Calculated properties

At the r²SCAN level, a Si–Hf defect pair (Si_N–Hf_Si) in β-silicon nitride (charge +4, Cs symmetry, local vibrational mode: the highest of 4 found about its light atoms, mainly a stretch of N-Si) (remark: further local modes may be missing; may lie within the host's longitudinal optical band) shows a fractional contribution to the kinetic energy of the mode from one nitrogen atom located 1.66 Å from the defect silicon of 0.66 and a kinetic energy distribution (KED) fraction for the Si atom in the defect of 0.12.
According to optB88-vdW//r2SCAN+rVV10, the reaction O-H* + Zr(NMe2)4 → O-Zr(NMe2)3* + HNMe2 (Zr(NMe2)4 = tetrakis(dimethylamido)zirconium) at a full inhibitor layer of (dimethylamino)trimethylsilane (bound by SiMe3(NMe2) + H* → SiC3H9* + C2H7N; 2.8 per nm²), less one molecule per cell, on a-SiO2 with a surface OH coverage of 4.1 per nm² (in-plane cell area 1.45 nm²) (remark: not checked against measurements; one patch of a glass that a learned potential made; the slab has a lower form) has an E(adsorbed products) − E(separated reactants) of -2.08 eV and a reaction energy to the fully separated products, referenced to the separated reactants of -1.11 eV.